compound, symmetry, method, net spin moment [μ_B/atom]
monoclinic CsHgF6, "C2/m, #12", DFT-r2SCAN, 0.00
orthorhombic Ti4CuGa, "Cmmm, #65", DFT-r2SCAN, 0.00
rhombohedral K2EuBe2F8, "R-3m, #166", DFT-r2SCAN, 0.54
HfVF6, Fm-3m, r2SCAN+U, 0.00
tetragonal Sr2CrPt4Ga3, "P-4m2, #115", DFT-r2SCAN, 0.00
monoclinic Rb2Tl3OsO6, "C2/m, #12", DFT-r2SCAN, 0.08
tetragonal Mn6FePt, "P4/mmm, #123", DFT-r2SCAN, 1.22
monoclinic Fe2Pd8Bi, "C2/m, #12", DFT-r2SCAN, 0.75
Y2MnCo, Amm2, DFT-r2SCAN, 0.00
orthorhombic Ti5Pd4Zn, "Pmmm, #47", DFT-r2SCAN, 0.00
monoclinic Ag3GeCl2F6, "C2/m, #12", DFT-r2SCAN, 0.08
monoclinic Ca2FePdO6, "P2_1/c, #14", r2SCAN+U, 0.00
FePd8In2, Immm, DFT-r2SCAN, 0.00
tetragonal Sc5IrPt4, "P4/mmm, #123", DFT-r2SCAN, 0.01
LiGaCr4O8, F-43m, r2SCAN+U, 0.00
rhombohedral Rb4La3NpSe8, "R-3m, #166", r2SCAN+rVV10, 0.25
C10H10Cl10Cu3N2, P-1, r2SCAN+rVV10, 0.03
tetragonal Sr2CuRuO6, "I4/m, #87", DFT-r2SCAN, 0.00
orthorhombic BaRhNp2S4, "Cmcm, #63", DFT-r2SCAN, 0.00
V2MoTe2Se4, P3m1, r2SCAN+rVV10, 0.00
orthorhombic Sc4Hf, "Cmmm, #65", DFT-r2SCAN, 0.06
monoclinic Na3Ce2ScS6, "C2/m, #12", DFT-r2SCAN, 0.17
PbIn2UCl8, P2/m, r2SCAN+rVV10, 0.17
PbAcPuO6, P-31c, r2SCAN+U, 0.00